{"formula": "CrP", "sg": "Cmcm", "xc": "HSE06 hybrid DFT", "density of states N(E) averaged over approximately EF ± 0.2 eV [states/eV per atom]": 0.574, "average Fermi velocity [10⁵ m/s]": 3.507}
{"formula": "Si2CGe", "sg": "Pmm2", "xc": "HSE06 hybrid DFT", "V/N [Å³/atom]": 15.5}
{"formula": "AgAlO2", "sg": "I-42d", "xc": "DFT (PBEsol)", "lowest optical phonon frequency at Γ (imaginary shown as negative) [cm⁻¹]": 48.98, "mean phonon thermal conductivity κph at a temperature of 300 K [W/mK]": 1.182, "phonon thermal conductivity perpendicular to the c-axis at 300 K [W/mK]": 1.222, "lattice contribution to the c-axis thermal conductivity at 300 K [W/mK]": 1.103, "Tr(κL)/3 at 300 K with zero isotopic mass variance [W/mK]": 1.183}
{"formula": "RbPtO6Cl", "sg": "P312", "case": "uniaxially strained by -0.5% along [0001]", "xc": "DFT (PBEsol)", "energy relative to the unstrained structure [meV per atom]": 0.072, "uniaxial stress (tension positive) [GPa]": -0.308}
{"formula": "CaAlIn5", "sg": "P4/mmm", "xc": "rSCAN", "remark": "doubtful: it includes the strain energy of another functional's geometry", "E_f [eV/atom]": -0.20}
{"formula": "PbCd5Te2S4", "sg": "P1", "xc": "PET-OMAD-S (machine-learned potential)", "V/N [Å³/atom]": 28.9}
{"formula": "K2CaH3F", "sg": "Immm", "case": "-0.5% biaxial strain in the (001) plane", "xc": "HSE06 hybrid DFT", "lowest optical phonon frequency at Γ (imaginary shown as negative) [cm⁻¹]": 63.61}
{"formula": "InGa2BAs4", "sg": "Pmm2", "xc": "DFT (PBEsol)", "remark": "doubtful: the gap is so narrow that the bands may be crossed or inverted", "computed smallest direct gap [eV]": 0.039}